{"compound": "the gas-phase protolysis SiF4 + CH3SH → SiF3SCH3 + HF", "method": "transition-state theory with Eckart tunneling on CCSD(T)//ωB97X-D3(BJ)", "remark": "the same calculation in ωB97M-V missed its lab check on rates", "log10 rate constant (cm3 molecule-1 s-1, 100 °C, high-P limit)": -37.8, "log10 rate constant (cm3 molecule-1 s-1, 200 °C, high-P limit)": -32.7, "log10 rate constant (cm3 molecule-1 s-1, 300 °C, high-P limit)": -29.4, "log10 rate constant (cm3 molecule-1 s-1, 400 °C, high-P limit)": -27.0}
{"compound": "Me-amd* → CH3NC(CH3)NCH2* + H* on the (111) facet of copper", "system": "Me-amd: N,N'-dimethylacetamidinate", "method": "r2SCAN+rVV10//rev-vdW-DF2", "remark": "the same calculation in rev-vdW-DF2 missed its lab check", "transition-state energy relative to the adsorbed reactant [eV]": 1.18}
{"compound": "second intermediate in the aqueous cleavage of the Si-B bond of Si(OH)3-BH3⁻ (a cluster model of boron-doped silicon) by F⁻", "system": "3 further explicit waters, etchant at 1 mol/L, dissociative path; at this point: with the bond broken and nothing in its place", "method": "ωB97M-V/SMD//B3LYP-D4", "remark": "continuum solvation is poor at so high a charge", "Wiberg bond order between the central Si and the leaving B": 0.17, "IAO net charge q(Si) of the central atom [e]": 1.84, "IAO atomic charge on the departing B atom [e]": -0.33}
{"compound": "interstitial H in the HfO2/Si(001) interface region", "system": "0.6 Å into the amorphous HfO2 from interface 2, the lower (001) face of Si against HfO2, bonded to 1 O at charge +1, bonded to 1 Si at charge -1, Fermi level at the VBM of Si, against H2 molecules", "method": "HSE", "remark": "one site in one model; not checked against measurements", "E_f (q = +1) [eV]": -0.50, "E_f (q = 0) [eV]": 1.20, "E_f (q = -1) [eV]": 1.11}